Calculated properties

Mn3FeS6 (R-3) was studied in the RPA on formation and cohesion (on r²SCAN's orbitals), where its atomisation energy per atom within the random phase approximation (RPA) equals 3.54 eV per atom.